crystal, system, method, remark, thermodynamic transition level ε(0/-2) relative to the Si valence band maximum [eV], (0/-2) charge transition level below the CBM of Si [eV], "trap energy E_T − E_V for the 0/-2 transition, with respect to the a-HfO2 valence band [eV]", CTL (0/-2) depth below the a-HfO2 CBM [eV], "trap energy E_T − E_V for the 0/-2 transition, with respect to the a-SiO2 valence band [eV]", CTL (0/-2) depth below the a-SiO2 CBM [eV]
interstitial oxygen near the interfaces of a HfO2/SiO2 bilayer dielectric on Si(110), "2.3 Å into the amorphous HfO2 from interface 3, the second interface of SiO2 with HfO2, bonded to 3 Hf + 1 O at charge 0, bonded to 2 Hf at charge -2", DFT-HSE06, one site in one model; one charge is only metastable; not converged with the cell's size; this method missed its lab check, -0.57, 1.69, 2.09, 3.47, 2.67, 4.80